DFT results

At the DFT (r2SCAN) level, C-site Cl (Cl$_\text{C}$) (site 2 of 5) in trigonal SiC (space group P3m1) (1 in every 20 substituted) (remark: doubtful: the cell, or its vacuum, may be too small for this result) shows an avg. dopant–NN distance (4 neighbors) of 2.371 Å.